First-principles data

compound, space group, case, method, remark, result
sublimation reaction 2 CrO2F2(s) → Cr2F4O4(g), -, "layered, space group P21/c, Z = 4 per primitive cell", r2SCAN+rVV10//rev-vdW-DF2, "the same calculation in rev-vdW-DF2 missed its lab check on differences between like compounds; the volume may be wrong, to judge by measurements; the crystal's bond lengths may be wrong, to judge by measurements", static sublimation energy (no vibrations) 106.3 kJ/mol; sublimation enthalpy at 298 K 100.3 kJ/mol
tetragonal Cu2CaP2, No. 139, r2SCAN-optimized geometry, PBEsol + Boltzmann transport with a constant mean free path, not checked against measurements, "transverse orbital magnetoresistance Δρ/ρ (averaged over three axes, with field times mean free path at 100 T nm) 1.7 %; transverse orbital magnetoresistance Δρ/ρ (averaged over three axes, with field times mean free path at 1000 T nm) 48 %; longitudinal orbital magnetoresistance Δρ/ρ (averaged over three axes, with field times mean free path at 100 T nm) 0.73 %; longitudinal orbital magnetoresistance Δρ/ρ (averaged over three axes, with field times mean free path at 1000 T nm) 11 %"
"SiO2 (amorphous, OH surface density 4.1/nm²)", -, "etch step (*O)2SiF2 + Cl2(g) → (*O)SiClF2 + *OCl (Cl2 breaking the Si-O back bond; once the site has reacted with 1 HF), at the Si atom initially bonded to two F (1.57, 1.58 Å) and two O (1.61, 1.61 Å), 1.61 Å bond cleaved, 1.45 nm² surface cell", r2SCAN+rVV10, "one patch of a glass that a learned potential made; one site of one small amorphous model; the surface is metastable, as it has a lower form; charges from the smooth valence density", Bader charge of the reacting O atom at the transition state -1.16 e; Bader charge of the reacting Si atom at the transition state 3.20 e
otherwise H-terminated Ge(111), -, "reaction CH3* + H* → CH4(g) (recombinative desorption) at two neighbouring top atoms (Ge-CH3 and Ge-H), A = 1.25 nm² per surface cell", transition-state theory on rev-vdW-DF2//r2SCAN+rVV10, r2SCAN+rVV10 missed its lab check on barriers, log10 of the rate constant of crossing the barrier in s⁻¹ (300 °C) -6.2; log10 of the rate constant of crossing the barrier in s⁻¹ (400 °C) -3.3; log10 of the rate constant of crossing the barrier in s⁻¹ (500 °C) -1.1
CoAl, Pm-3m, "free-standing 0.46 nm diameter [110] nanowire, 6 atoms per repeat, as Al3Co3", DFT-PBEsol, partly reconstructed from the ideal cut, mean change in bond length on relaxing from the ideal cut 2.3 %; largest distance between nuclei across the wire 3.4 Å
wurtzite-type GaN with magnesium substituted on 4.17% and hafnium on 4.17% of the cation sites, -, "fully relaxed, single Ga44Mg2Hf2N48 SQS, single domain", DFT-PBEsol, not checked against measurements, "piezoelectric constant e33 0.90 C/m²; piezoelectric constant e31 -0.45 C/m²; piezoelectric constant e15 -0.29 C/m²; piezoelectric constant e31,f of a clamped film -0.70 C/m²"
N_O defect in amorphous InGaZnO4, -, "on the oxygen site formerly bound to gallium at 1.90 Å, zinc at 2.13 Å and indium at 2.18 and 2.25 Å", DFT-HSE06, "a learned potential made the glass; not checked against measurements, and a related check on crystals missed; a single hole may be bound too weakly; one site in one model", effective correlation energy U -0.05 eV
"Si0.5Ge0.5(100)-(2×1), with one H on each dimer atom", -, "etch step (*Ge)SiH3 → *GeH + SiH2(g) (SiH2 leaving; once the site has reacted with 2 H2), at the Si that starts bonded to H at 1.48, H at 1.48, H at 1.49 and Ge at 2.39 Å, whose 1.48 Å bond breaks, whose 2.39 Å bond breaks, 1.22 nm² cell", r2SCAN+rVV10, may include the relief of strain in an etched pit; one random arrangement of the alloy, zero-point correction to the reaction energy (to the separated products) -0.17 eV
"substrate-free HfO2 film with a thickness of 8 cation layers, cut parallel to the (011) plane of the polar Pca21 crystal", -, "polar axis [001], H2O-covered surfaces (5 H2O/37 Å² each)", r2SCAN+rVV10, not checked against measurements, change from the bulk in the spacing between cation layers 7 and 8 (counted from the polarization's positive face) 0.7 %
beta-Si3N4, No. 176, interstitial Al, DD-RSH-CAM, a lower state may be missing; a further charge may be stable; this method missed its lab check, highest stable charge 3 e
yttrium-doped wurtzite AlN (8.33% of cation sites) with dopants only in alternate basal planes, -, Al44Y4N48 cell at its equilibrium lattice parameters, DFT (LDA), the same calculation in r2SCAN+rVV10 missed its lab check, optical permittivity perpendicular to c 4.79; optical permittivity along c 4.91
"Mo-doped Cu(111) (one substitutional dopant, site 2.1 Å below the surface)", -, -, r2SCAN+rVV10 on rescaled rev-vdW-DF2 geometries, the same calculation in rev-vdW-DF2 missed its lab check on pure metals, "substitution energy (Mo taken from solid Mo, Cu returned to solid Cu) 2.10 eV; segregation energy (from the like site 4.1 Å deep, negative if this site is favored) 0.08 eV"